Relaxed structures from a DFT study of Al substituting for Ti at the Σ5 (310)[001] symmetric tilt grain boundary in rock-salt TiN

They can include metastable forms and reference structures, such as a clean host or a free molecule. Learned potentials proposed many of the starting structures, and made any amorphous part.

A periodic cell (AlN76Ti75), relaxed in r2SCAN with the first 16 atoms held:
152
Lattice="4.2322 6.6917 0 -4.2322 6.6917 0 0 0 26.7021" pbc="T T T"
N -2.116 6.313 0.647
N 2.116 6.313 0.647
Ti 0 6.265 0.688
Ti 0 12.957 0.688
Ti -2.116 4.108 1.06
Ti 2.116 4.109 1.06
N 0 4.242 1.181
N 0 10.934 1.181
N 0 0.896 25.522
N 0 7.588 25.522
Ti -2.116 7.455 25.643
Ti 2.116 7.455 25.643
Ti 0 2.919 26.014
Ti 0 9.611 26.014
N -2.116 9.66 26.055
N 2.116 9.659 26.055
N -2.116 9.048 2.114
N 2.116 9.047 2.114
Ti 0.001 2.39 2.156
Ti -0.003 9.082 2.156
N 0 0.331 2.587
Ti -2.117 7.035 2.582
N 0 7.022 2.587
Ti 2.115 7.037 2.578
N -2.117 5.015 3.289
Ti -0.001 5.021 3.292
N 2.116 5.016 3.29
Ti 0 11.713 3.291
N -0.001 3.019 4.027
N 0 9.711 4.027
Ti -2.117 9.73 4.061
Ti 2.116 9.732 4.056
Ti -0.002 0.966 4.645
Ti 0.002 7.658 4.645
N -2.116 7.687 4.657
N 2.116 7.687 4.658
N 0 5.681 5.327
N -0.001 12.373 5.327
Ti -2.117 5.707 5.362
Ti 2.115 5.702 5.36
N -2.117 3.694 6.029
Ti 0.006 3.676 5.995
N 2.116 3.692 6.037
Ti -0.007 10.368 5.995
N 0.003 1.676 6.678
Ti -2.117 8.368 6.671
N -0.004 8.368 6.678
Ti 2.116 8.374 6.684
N -2.117 6.358 7.329
N 2.116 6.35 7.329
Ti 0.001 6.37 7.365
Ti -0.002 13.061 7.365
Ti -2.116 4.345 7.998
Ti 2.116 4.334 8.013
N -0.003 4.364 8.028
N 0.002 11.056 8.028
Ti -0.014 2.384 8.705
N -2.117 9.069 8.749
Ti 0.012 9.075 8.705
N 2.115 9.052 8.701
N -0.006 0.333 9.328
Ti -2.116 7.016 9.304
N 0.005 7.024 9.328
Ti 2.116 7.007 9.294
N -2.117 5.028 10.067
Ti -0.01 5.03 10.058
N 2.116 4.981 10.087
Ti 0.009 11.721 10.058
N 0.055 3.021 10.764
Al -2.117 9.687 10.816
N -0.057 9.713 10.764
Ti 2.116 9.702 10.759
Ti -0.028 0.959 11.193
N -2.117 7.733 11.223
Ti 0.028 7.65 11.193
N 2.115 7.699 11.239
N -0.013 5.808 12.165
N 0.012 12.5 12.165
Ti 2.115 5.89 12.256
Ti -2.117 5.97 12.277
N -2.117 3.729 12.695
N 2.115 3.702 12.654
Ti -0.032 3.791 12.664
Ti 0.031 10.483 12.665
Ti -0.013 0.414 14.034
N -2.117 7.071 13.993
Ti 0.01 7.106 14.034
N 2.115 7.062 13.987
Ti -2.117 9.288 14.358
Ti 2.115 9.267 14.416
N 0.003 2.448 14.516
N -0.006 9.139 14.516
N 2.115 4.328 15.448
N -2.117 4.336 15.459
Ti -0.002 4.3 15.494
Ti -0.002 10.992 15.494
Ti 2.114 6.343 15.918
Ti -2.118 6.35 15.919
N 0 6.359 15.93
N -0.002 13.051 15.93
Ti 0.001 1.669 16.635
N -2.117 8.362 16.642
Ti -0.003 8.361 16.635
N 2.115 8.368 16.628
Ti 2.115 3.648 17.396
Ti -2.118 3.654 17.401
N -0.001 3.672 17.368
N -0.001 10.364 17.368
N -2.117 5.696 18.002
Ti 0.001 5.727 17.982
N 2.115 5.695 17.999
Ti -0.003 12.419 17.982
N -0.001 1.011 18.669
Ti -2.117 7.675 18.703
N -0.001 7.703 18.669
Ti 2.115 7.677 18.7
Ti -0.001 3.017 19.339
Ti -0.001 9.709 19.339
N -2.117 9.692 19.372
N 2.115 9.692 19.372
Ti -2.117 5.016 20.023
N -0.001 5.016 20.021
Ti 2.115 5.016 20.021
N -0.001 11.708 20.021
Ti -0.001 0.323 20.706
N -2.117 7.032 20.672
Ti -0.001 7.014 20.706
N 2.115 7.033 20.669
Ti -2.117 9.048 21.342
Ti 2.115 9.049 21.341
N -0.001 2.33 21.375
N -0.001 9.021 21.375
N -2.117 4.337 22.044
N 2.115 4.337 22.043
Ti 0 4.306 22.061
Ti -0.001 10.998 22.061
Ti -2.117 6.38 22.643
Ti 2.116 6.381 22.643
N -0.001 6.361 22.675
N -0.001 13.053 22.675
Ti -0.001 1.673 23.407
N -2.116 8.359 23.411
Ti -0.001 8.365 23.407
N 2.116 8.359 23.412
Ti -2.116 3.688 24.124
N -0.001 3.674 24.116
Ti 2.116 3.689 24.124
N 0 10.366 24.116
Ti 0 5.734 24.547
Ti 0.001 12.426 24.547
N -2.116 5.699 24.589
N 2.116 5.7 24.588

A periodic cell (AlN76Ti75), relaxed in r2SCAN with the first 16 atoms held:
152
Lattice="4.2322 6.6917 0 -4.2322 6.6917 0 0 0 26.7021" pbc="T T T"
N -2.116 6.313 0.647
N 2.116 6.313 0.647
Ti 0 6.265 0.688
Ti 0 12.957 0.688
Ti -2.116 4.108 1.06
Ti 2.116 4.109 1.06
N 0 4.242 1.181
N 0 10.934 1.181
N 0 0.896 25.522
N 0 7.588 25.522
Ti -2.116 7.455 25.643
Ti 2.116 7.455 25.643
Ti 0 2.919 26.014
Ti 0 9.611 26.014
N -2.116 9.66 26.055
N 2.116 9.659 26.055
N -2.115 9.048 2.115
N 2.115 9.047 2.115
Ti -0.001 2.389 2.155
Ti -0.001 9.082 2.155
N 0 0.331 2.585
Ti -2.117 7.036 2.579
N 0 7.022 2.584
Ti 2.116 7.036 2.579
N -2.117 5.016 3.291
Ti 0 5.022 3.295
N 2.117 5.016 3.291
Ti 0 11.715 3.289
N 0 3.019 4.025
N 0 9.711 4.026
Ti -2.12 9.733 4.06
Ti 2.119 9.733 4.06
Ti 0 0.966 4.646
Ti 0 7.654 4.642
N -2.115 7.688 4.658
N 2.115 7.689 4.658
N 0 5.678 5.325
N 0 12.37 5.325
Ti -2.114 5.707 5.356
Ti 2.114 5.707 5.356
N -2.112 3.695 6.032
Ti 0 3.676 5.994
N 2.112 3.695 6.032
Ti 0 10.363 6.004
N 0 1.677 6.67
Ti -2.111 8.372 6.677
N 0 8.37 6.677
Ti 2.111 8.372 6.677
N -2.117 6.353 7.323
Ti 0 6.385 7.345
N 2.118 6.353 7.323
Ti 0 13.066 7.365
Ti -2.116 4.334 7.999
Ti 2.116 4.334 7.999
N 0 11.062 8.038
N 0 4.387 8.082
Ti 0 2.36 8.699
N -2.108 9.048 8.693
N 2.109 9.048 8.693
Ti 0 9.086 8.717
N 0 0.329 9.333
Ti -2.138 7.019 9.294
N 0 6.959 9.347
Ti 2.139 7.019 9.294
Al 0 5.024 10.038
N -2.047 5.039 10.059
N 2.047 5.039 10.059
Ti 0 11.726 10.059
N 0 3.102 10.72
Ti -2.095 9.698 10.769
N 0 9.728 10.763
Ti 2.097 9.699 10.769
Ti 0.001 0.971 11.201
N -2.12 7.706 11.242
Ti 0.001 7.671 11.195
N 2.121 7.706 11.241
N 0 5.777 12.078
N 0 12.501 12.143
Ti -2.113 5.93 12.262
Ti 2.114 5.931 12.261
N -2.116 3.728 12.705
N 2.115 3.728 12.705
Ti 0.001 3.772 12.663
Ti 0 10.491 12.66
Ti -0.001 0.408 14.024
N -2.111 7.057 13.987
Ti -0.001 7.103 14.035
N 2.111 7.057 13.987
Ti -2.119 9.265 14.397
Ti 2.118 9.265 14.397
N -0.001 2.442 14.52
N -0.001 9.129 14.523
N -2.117 4.326 15.46
Ti -0.001 4.294 15.495
N 2.116 4.326 15.46
Ti -0.001 10.983 15.494
Ti -2.115 6.341 15.915
Ti 2.114 6.341 15.915
N 0 6.353 15.932
N 0 13.044 15.928
Ti 0 1.663 16.635
N -2.116 8.36 16.631
Ti 0 8.354 16.64
N 2.116 8.36 16.631
Ti -2.117 3.647 17.401
Ti 2.116 3.647 17.401
N 0 3.669 17.37
N 0 10.36 17.371
N -2.117 5.691 18.001
Ti 0 5.723 17.987
N 2.116 5.691 18.001
Ti 0 12.414 17.986
N 0 1.007 18.669
Ti -2.117 7.672 18.702
N 0 7.699 18.671
Ti 2.116 7.672 18.702
Ti 0 3.013 19.34
Ti 0 9.704 19.34
N -2.116 9.688 19.374
N 2.116 9.688 19.374
Ti -2.117 5.013 20.024
N 0 5.013 20.022
Ti 2.116 5.013 20.024
N 0 11.704 20.022
Ti 0 0.32 20.706
N -2.116 7.03 20.672
Ti 0 7.012 20.707
N 2.116 7.03 20.672
Ti -2.116 9.045 21.343
Ti 2.116 9.045 21.343
N 0 2.327 21.376
N 0 9.019 21.376
N -2.116 4.334 22.045
N 2.116 4.334 22.045
Ti 0 4.305 22.061
Ti 0 10.996 22.06
Ti -2.116 6.378 22.645
Ti 2.116 6.378 22.645
N 0 6.359 22.676
N 0 13.051 22.676
Ti 0 1.671 23.408
N -2.116 8.357 23.413
Ti 0 8.363 23.409
N 2.116 8.357 23.413
Ti -2.116 3.687 24.124
N 0 3.673 24.116
Ti 2.116 3.687 24.125
N 0 10.364 24.116
Ti 0.001 5.733 24.548
Ti 0.001 12.425 24.548
N -2.116 5.698 24.589
N 2.116 5.698 24.589

A periodic cell (AlN76Ti75), relaxed in r2SCAN with the first 16 atoms held:
152
Lattice="4.2322 6.6917 0 -4.2322 6.6917 0 0 0 26.7021" pbc="T T T"
N -2.116 6.313 0.647
N 2.116 6.313 0.647
Ti 0 6.265 0.688
Ti 0 12.957 0.688
Ti -2.116 4.108 1.06
Ti 2.116 4.109 1.06
N 0 4.242 1.181
N 0 10.934 1.181
N 0 0.896 25.522
N 0 7.588 25.522
Ti -2.116 7.455 25.643
Ti 2.116 7.455 25.643
Ti 0 2.919 26.014
Ti 0 9.611 26.014
N -2.116 9.66 26.055
N 2.116 9.659 26.055
N -2.116 9.047 2.116
N 2.116 9.047 2.116
Ti 0 2.391 2.16
Ti 0 9.081 2.158
N 0 0.331 2.587
Ti -2.114 7.035 2.577
N 0 7.021 2.586
Ti 2.114 7.035 2.577
N -2.115 5.017 3.295
Ti 0 5.025 3.298
N 2.116 5.017 3.295
Ti 0.001 11.713 3.299
N 0 3.021 4.028
N 0 9.711 4.031
Ti -2.114 9.729 4.06
Ti 2.114 9.729 4.06
Ti 0.001 7.659 4.639
Ti 0.001 0.969 4.652
N -2.114 7.689 4.662
N 2.116 7.689 4.662
N 0.001 5.68 5.327
N 0.001 12.371 5.324
Ti -2.12 5.713 5.37
Ti 2.121 5.713 5.37
N -2.115 3.695 6.035
Ti 0.001 3.671 5.994
N 2.116 3.695 6.035
Ti 0.001 10.368 6
N 0.001 1.674 6.689
Ti -2.114 8.37 6.688
N 0.001 8.365 6.682
Ti 2.116 8.37 6.688
N -2.121 6.354 7.336
N 2.122 6.354 7.336
Ti 0.001 6.357 7.37
Ti 0.001 13.053 7.353
Ti -2.107 4.344 8.008
Ti 2.109 4.344 8.008
N 0.001 4.365 8.033
N 0.001 11.062 8.036
Ti 0.001 2.406 8.707
N -2.114 9.047 8.698
N 2.115 9.047 8.698
Ti 0.001 9.088 8.724
Ti -2.117 7.001 9.302
N 0.001 7.027 9.34
Ti 2.12 7.001 9.302
N 0.001 0.353 9.374
N -2.107 5.027 10.081
Ti 0.001 5.031 10.089
N 2.11 5.027 10.081
Ti 0.001 11.693 10.09
N 0.001 2.953 10.759
Ti -2.068 9.688 10.761
N 0.001 9.7 10.785
Ti 2.071 9.689 10.76
Al 0.001 0.982 11.206
N -2.164 7.684 11.228
Ti 0.002 7.654 11.21
N 2.167 7.684 11.228
N 0.001 12.557 12.11
N 0.001 5.784 12.179
Ti -2.078 5.896 12.242
Ti 2.081 5.895 12.242
N -2.119 3.717 12.707
Ti 0.001 3.699 12.656
N 2.121 3.717 12.707
Ti 0.002 10.447 12.691
Ti 0 0.393 13.983
N -2.117 7.058 13.977
Ti 0 7.114 14.021
N 2.119 7.058 13.977
Ti -2.118 9.26 14.41
Ti 2.119 9.26 14.409
N 0 2.448 14.52
N 0.001 9.136 14.521
N -2.111 4.332 15.456
Ti 0 4.301 15.503
N 2.113 4.332 15.456
Ti 0 10.999 15.494
Ti -2.116 6.34 15.904
Ti 2.116 6.34 15.904
N 0.001 6.361 15.92
N 0.001 13.054 15.917
Ti 0.001 1.663 16.614
N -2.116 8.366 16.624
Ti 0.001 8.361 16.626
N 2.117 8.366 16.624
Ti -2.121 3.656 17.399
N 0.001 3.668 17.366
Ti 2.122 3.656 17.399
N 0.001 10.362 17.367
N -2.115 5.697 17.996
Ti 0.001 5.727 17.982
N 2.117 5.697 17.996
Ti 0.001 12.417 17.987
N 0.001 1.013 18.66
Ti -2.119 7.675 18.694
N 0.001 7.703 18.665
Ti 2.12 7.675 18.694
Ti 0.001 3.018 19.334
Ti 0.001 9.709 19.334
N -2.116 9.691 19.37
N 2.117 9.691 19.37
Ti -2.114 5.016 20.018
N 0.001 5.017 20.02
Ti 2.115 5.016 20.018
N 0.001 11.708 20.021
Ti 0.001 0.324 20.704
N -2.116 7.033 20.666
Ti 0.001 7.015 20.704
N 2.117 7.033 20.666
Ti -2.116 9.048 21.34
Ti 2.117 9.048 21.34
N 0 2.33 21.372
N 0 9.021 21.373
N -2.116 4.337 22.041
N 2.116 4.337 22.041
Ti 0 4.306 22.057
Ti 0 10.998 22.057
Ti -2.115 6.381 22.642
Ti 2.116 6.381 22.642
N 0 6.361 22.673
N 0 13.053 22.673
Ti 0 1.674 23.406
N -2.116 8.359 23.41
Ti 0 8.365 23.405
N 2.116 8.359 23.41
Ti -2.116 3.688 24.123
N 0 3.675 24.115
Ti 2.117 3.688 24.123
N 0 10.366 24.115
Ti 0.001 5.735 24.546
Ti 0.001 12.426 24.546
N -2.116 5.7 24.587
N 2.116 5.7 24.587

A periodic cell (AlN76Ti75), relaxed in r2SCAN with the first 16 atoms held:
152
Lattice="4.2322 6.6917 0 -4.2322 6.6917 0 0 0 26.7021" pbc="T T T"
N -2.116 6.313 0.647
N 2.116 6.313 0.647
Ti 0 6.265 0.688
Ti 0 12.957 0.688
Ti -2.116 4.108 1.06
Ti 2.116 4.109 1.06
N 0 4.242 1.181
N 0 10.934 1.181
N 0 0.896 25.522
N 0 7.588 25.522
Ti -2.116 7.455 25.643
Ti 2.116 7.455 25.643
Ti 0 2.919 26.014
Ti 0 9.611 26.014
N -2.116 9.66 26.055
N 2.116 9.659 26.055
N -2.116 9.047 2.112
N 2.116 9.048 2.113
Ti -0.001 2.39 2.155
Ti 0 9.082 2.155
N 0 0.331 2.584
Ti -2.116 7.037 2.578
N 0 7.023 2.584
Ti 2.116 7.038 2.578
N -2.116 5.016 3.29
Ti 0 5.022 3.293
N 2.116 5.016 3.289
Ti 0 11.714 3.293
N -0.001 3.02 4.026
N 0 9.711 4.026
Ti -2.116 9.73 4.057
Ti 2.116 9.731 4.058
Ti 0 0.966 4.64
Ti 0 7.657 4.64
N -2.116 7.688 4.657
N 2.116 7.689 4.657
N 0 5.681 5.327
N 0 12.373 5.327
Ti -2.116 5.709 5.356
Ti 2.116 5.709 5.355
N -2.116 3.695 6.032
Ti 0 3.676 5.996
N 2.116 3.695 6.026
Ti 0 10.367 5.996
N 0 1.679 6.678
Ti -2.116 8.369 6.677
N 0 8.371 6.678
Ti 2.116 8.368 6.678
N -2.116 6.354 7.327
N 2.116 6.352 7.328
Ti 0 6.373 7.362
Ti 0 13.065 7.362
Ti -2.116 4.343 8.005
Ti 2.116 4.339 7.996
N 0.001 4.366 8.027
N -0.001 11.058 8.027
Ti -0.008 2.393 8.716
N -2.116 9.055 8.698
Ti 0.008 9.085 8.716
N 2.116 9.051 8.703
N 0.003 0.338 9.327
Ti -2.116 7.017 9.296
N -0.002 7.029 9.327
Ti 2.117 7.006 9.308
N 2.117 5.031 10.048
N -2.116 5.039 10.077
Ti 0.003 5.022 10.055
Ti -0.003 11.714 10.055
N -0.006 3.025 10.777
Ti -2.115 9.722 10.784
N 0.006 9.716 10.777
Ti 2.117 9.68 10.784
Ti 0.023 0.973 11.191
N -2.116 7.7 11.248
Ti -0.021 7.665 11.191
N 2.116 7.662 11.256
N 0.066 5.817 12.159
N -0.065 12.509 12.159
Ti -2.116 5.911 12.261
Al 2.116 5.944 12.32
N -2.116 3.763 12.707
Ti -0.024 3.796 12.668
N 2.116 3.824 12.706
Ti 0.025 10.487 12.668
Ti 0.025 0.416 14.047
N -2.116 7.048 13.982
N 2.116 7.025 13.986
Ti -0.026 7.107 14.047
Ti -2.116 9.311 14.377
Ti 2.116 9.256 14.413
N 0.006 2.441 14.512
N -0.007 9.133 14.512
N -2.117 4.326 15.462
Ti -0.009 4.294 15.498
N 2.116 4.33 15.464
Ti 0.006 10.986 15.498
Ti -2.117 6.343 15.934
Ti 2.116 6.332 15.904
N 0.001 6.356 15.934
N -0.001 13.048 15.934
Ti -0.003 1.667 16.635
N -2.117 8.362 16.643
Ti 0.003 8.358 16.635
N 2.116 8.363 16.625
Ti 2.115 3.647 17.407
Ti -2.117 3.651 17.405
N -0.001 3.67 17.371
N 0 10.361 17.371
N -2.116 5.692 18.005
Ti 0 5.727 17.985
N 2.116 5.69 18.004
Ti 0 12.418 17.985
N 0 1.009 18.671
Ti -2.117 7.674 18.706
N -0.001 7.701 18.671
Ti 2.116 7.671 18.702
Ti -0.001 3.014 19.34
Ti 0 9.705 19.34
N -2.116 9.689 19.377
N 2.116 9.688 19.375
Ti -2.116 5.014 20.024
N 0 5.013 20.024
Ti 2.116 5.014 20.025
N -0.001 11.705 20.024
Ti 0 0.321 20.709
N -2.116 7.03 20.674
Ti -0.001 7.012 20.709
N 2.116 7.031 20.671
Ti -2.116 9.046 21.343
Ti 2.116 9.046 21.343
N 0 2.327 21.377
N 0 9.019 21.377
N -2.116 4.335 22.045
N 2.116 4.335 22.046
Ti 0 4.304 22.063
Ti -0.001 10.996 22.063
Ti -2.116 6.379 22.645
Ti 2.116 6.379 22.645
N 0 6.359 22.677
N 0 13.051 22.677
Ti -0.001 1.672 23.41
N -2.116 8.357 23.413
Ti 0 8.363 23.41
N 2.116 8.357 23.413
Ti -2.116 3.688 24.124
N 0 3.673 24.117
Ti 2.116 3.688 24.125
N 0 10.365 24.117
Ti 0 5.733 24.549
Ti 0.001 12.425 24.549
N -2.116 5.698 24.59
N 2.116 5.699 24.589

A periodic cell (AlN76Ti75), relaxed in r2SCAN with the first 16 atoms held:
152
Lattice="4.2322 6.6917 0 -4.2322 6.6917 0 0 0 26.7021" pbc="T T T"
N -2.116 6.313 0.647
N 2.116 6.313 0.647
Ti 0 6.265 0.688
Ti 0 12.957 0.688
Ti -2.116 4.108 1.06
Ti 2.116 4.109 1.06
N 0 4.242 1.181
N 0 10.934 1.181
N 0 0.896 25.522
N 0 7.588 25.522
Ti -2.116 7.455 25.643
Ti 2.116 7.455 25.643
Ti 0 2.919 26.014
Ti 0 9.611 26.014
N -2.116 9.66 26.055
N 2.116 9.659 26.055
N -2.117 9.044 2.114
N 2.118 9.044 2.114
Ti -0.001 2.387 2.155
Ti -0.001 9.078 2.156
N 0 0.327 2.589
Ti -2.115 7.032 2.58
N 0 7.018 2.587
Ti 2.115 7.033 2.58
N -2.116 5.009 3.291
Ti 0 5.017 3.292
N 2.116 5.01 3.291
Ti 0 11.707 3.294
N 0 3.013 4.03
N 0 9.704 4.029
Ti -2.114 9.722 4.059
Ti 2.113 9.722 4.059
Ti 0.001 0.958 4.649
Ti 0 7.647 4.642
N -2.115 7.68 4.661
N 2.116 7.68 4.661
N 0.001 5.671 5.329
N 0 12.363 5.33
Ti -2.117 5.697 5.359
Ti 2.117 5.697 5.359
N -2.117 3.683 6.035
Ti 0.001 3.664 6.011
N 2.118 3.683 6.035
Ti 0 10.358 5.993
N 0 1.662 6.679
Ti -2.114 8.36 6.686
N 0 8.357 6.679
Ti 2.115 8.36 6.686
N -2.115 6.339 7.331
N 2.116 6.339 7.331
Ti 0 6.35 7.376
Ti 0.001 13.047 7.368
Ti -2.112 4.325 8.011
Ti 2.114 4.325 8.01
N 0.001 4.351 8.034
N 0 11.042 8.037
Ti 0.001 2.373 8.698
N -2.123 9.035 8.708
N 2.124 9.034 8.708
Ti 0.001 9.062 8.724
N 0.001 0.312 9.341
Ti -2.111 6.994 9.3
N 0.001 7.009 9.337
Ti 2.113 6.994 9.3
N -2.114 5.016 10.075
Ti 0.001 5.009 10.051
N 2.116 5.015 10.075
Ti 0.001 11.694 10.083
N 0.001 3.013 10.822
Ti -2.082 9.672 10.784
N 0.001 9.693 10.789
Ti 2.084 9.672 10.783
Ti 0.002 0.95 11.196
Ti 0.001 7.641 11.208
N -2.115 7.671 11.249
N 2.117 7.671 11.249
N 0.001 5.731 12.231
N 0.001 12.467 12.197
Ti -2.131 5.927 12.273
Ti 2.133 5.927 12.274
Al 0.001 3.756 12.634
N -2.045 3.699 12.702
N 2.046 3.699 12.702
Ti 0.002 10.437 12.687
Ti 0 0.405 14.024
N -2.114 7.073 13.987
Ti 0 7.14 14.028
N 2.115 7.074 13.987
N 0 2.494 14.424
Ti -2.093 9.276 14.418
Ti 2.094 9.275 14.419
N 0 9.159 14.511
N -2.109 4.35 15.45
N 2.109 4.35 15.45
Ti 0 4.311 15.5
Ti 0 11.009 15.498
Ti -2.115 6.352 15.914
N 0 6.374 15.92
Ti 2.115 6.352 15.915
N 0 13.065 15.926
Ti 0.001 1.677 16.637
N -2.124 8.383 16.622
Ti 0 8.38 16.624
N 2.124 8.383 16.622
Ti -2.118 3.67 17.399
N 0 3.688 17.357
Ti 2.118 3.67 17.399
N 0 10.378 17.367
N -2.116 5.711 17.996
Ti 0 5.741 17.978
N 2.116 5.71 17.996
Ti 0 12.433 17.983
N 0 1.024 18.663
Ti -2.114 7.692 18.691
N 0 7.716 18.666
Ti 2.115 7.692 18.691
Ti 0 3.031 19.329
Ti 0 9.719 19.336
N -2.115 9.704 19.368
N 2.116 9.704 19.368
Ti -2.114 5.028 20.018
N 0 5.028 20.017
Ti 2.114 5.028 20.018
N 0 11.72 20.017
Ti 0 0.335 20.704
N -2.116 7.044 20.665
Ti 0 7.025 20.705
N 2.116 7.044 20.665
Ti -2.115 9.058 21.338
Ti 2.116 9.058 21.338
N 0 2.34 21.368
N 0 9.031 21.371
N -2.116 4.345 22.04
N 2.116 4.345 22.04
Ti 0 4.315 22.056
Ti 0 11.008 22.055
Ti -2.116 6.388 22.64
Ti 2.116 6.388 22.64
N 0 6.369 22.671
N 0 13.061 22.671
Ti 0 1.68 23.403
N -2.116 8.365 23.408
Ti 0 8.372 23.401
N 2.117 8.366 23.408
Ti -2.116 3.692 24.123
N 0 3.679 24.115
Ti 2.117 3.692 24.123
N 0 10.371 24.115
Ti 0.001 5.739 24.543
Ti 0.001 12.431 24.543
N -2.116 5.704 24.585
N 2.116 5.704 24.585

A slab (AlN76Ti75), relaxed in r2SCAN with the first 16 atoms held:
152
Lattice="4.2322 6.6917 0 -4.2322 6.6917 0 0 0 38.44" pbc="T T F"
N 0.003 0.915 18.042
N 0.003 7.607 18.042
Ti -2.112 7.458 18.194
Ti 2.12 7.458 18.194
Ti 0.003 2.938 18.519
Ti 0.003 9.629 18.519
N -2.112 9.674 18.563
N 2.12 9.674 18.563
Ti 0.003 6.246 19.917
N -2.112 6.303 19.872
N 2.12 6.303 19.872
Ti 0.003 12.938 19.917
Ti -2.112 4.098 20.27
Ti 2.12 4.098 20.27
N 0.003 4.231 20.405
N 0.003 10.923 20.405
N -2.113 7.198 6.503
N 2.12 7.198 6.503
Ti 0.003 0.568 6.669
Ti 0.003 7.259 6.669
N 0.003 2.41 7.16
N 0.003 9.101 7.16
Ti -2.113 9.06 7.354
Ti 2.119 9.06 7.354
N -2.113 4.342 7.852
N 2.12 4.342 7.852
Ti 0.003 4.261 7.984
Ti 0.003 10.953 7.984
Ti -2.113 6.261 8.376
Ti 2.12 6.261 8.376
N 0.003 6.371 8.446
N 0.003 13.062 8.446
Ti 0.003 1.681 9.226
N -2.113 8.382 9.197
Ti 0.003 8.373 9.226
N 2.12 8.382 9.197
N 0.004 3.704 9.877
N 0.004 10.396 9.877
Ti -2.113 3.728 9.96
Ti 2.119 3.728 9.96
N -2.113 5.724 10.499
N 2.12 5.724 10.499
Ti 0.003 5.752 10.461
Ti 0.004 12.444 10.461
N 0.004 1.022 11.226
Ti -2.113 7.698 11.182
N 0.003 7.713 11.226
Ti 2.12 7.698 11.182
Ti 0.004 3.044 11.861
N -2.113 9.717 11.891
Ti 0.003 9.736 11.861
N 2.12 9.717 11.891
Ti -2.113 5.039 12.545
N 0.004 5.043 12.533
Ti 2.12 5.039 12.545
N 0.004 11.735 12.533
Ti 0.003 0.346 13.23
Ti 0.004 7.037 13.23
N -2.113 7.062 13.181
N 2.12 7.062 13.181
N 0.003 2.359 13.887
Ti -2.113 9.077 13.857
N 0.004 9.05 13.887
Ti 2.12 9.077 13.857
Ti 0.004 4.334 14.578
N -2.113 4.367 14.557
N 2.12 4.367 14.557
Ti 0.003 11.026 14.578
Ti -2.112 6.407 15.169
N 0.003 6.384 15.193
Ti 2.119 6.407 15.169
N 0.003 13.076 15.193
Ti 0.003 1.7 15.905
N -2.113 8.386 15.917
Ti 0.004 8.391 15.905
N 2.12 8.386 15.917
Ti -2.112 3.707 16.632
N 0.004 3.699 16.631
Ti 2.119 3.707 16.632
N 0.003 10.39 16.632
N -2.113 5.724 17.109
N 2.12 5.724 17.109
Ti 0.004 5.76 17.064
Ti 0.003 12.452 17.064
N -2.111 9.035 21.328
N 2.119 9.036 21.328
Ti 0.004 2.381 21.377
Ti 0.004 9.074 21.376
N 0.004 0.321 21.803
Ti -2.112 7.023 21.807
N 0.004 7.012 21.801
Ti 2.12 7.023 21.807
N -2.113 5.006 22.516
Ti 0.004 5.012 22.54
N 2.121 5.006 22.516
Ti 0.004 11.704 22.532
N 0.004 3.006 23.247
N 0.004 9.696 23.243
Ti -2.116 9.719 23.271
Ti 2.125 9.719 23.271
Ti 0.005 0.956 23.859
Ti 0.005 7.646 23.858
N -2.111 7.679 23.88
N 2.12 7.678 23.88
N 0.005 5.667 24.549
N 0.005 12.36 24.55
Ti -2.108 5.695 24.575
Ti 2.117 5.695 24.575
Ti 0.005 3.657 25.21
Ti 0.005 10.344 25.214
N -2.107 3.681 25.256
N 2.117 3.681 25.256
N 0.005 1.667 25.9
Ti -2.113 8.347 25.89
Ti 2.123 8.347 25.891
N 0.005 8.355 25.905
N -2.113 6.335 26.542
N 2.124 6.335 26.542
Ti 0.005 6.371 26.539
Ti 0.005 13.06 26.569
Ti -2.141 4.309 27.244
Ti 2.152 4.309 27.244
N 0.005 11.024 27.207
N 0.006 4.36 27.281
N -2.103 9.034 27.929
N 2.114 9.034 27.929
Ti 0.006 2.332 27.966
Ti 0.006 9.053 27.982
Ti -2.122 7.05 28.475
Ti 2.133 7.05 28.475
N 0.006 0.306 28.56
N 0.006 6.946 28.573
N -2.041 5.003 29.225
Al 0.006 4.987 29.155
N 2.053 5.003 29.225
Ti 0.006 11.683 29.2
N 0.006 3.071 29.933
Ti -2.102 9.561 30.049
Ti 2.114 9.561 30.049
N 0.006 9.694 29.971
Ti 0.006 7.59 30.445
Ti 0.006 0.885 30.459
N -2.109 7.651 30.599
N 2.121 7.651 30.599
Ti -2.137 5.672 31.058
N 0.006 5.659 31.116
Ti 2.149 5.672 31.058
N 0.006 12.408 31.26
Ti 0.006 3.859 31.733
Ti 0.006 10.56 31.758
N -2.098 3.824 31.926
N 2.109 3.824 31.926
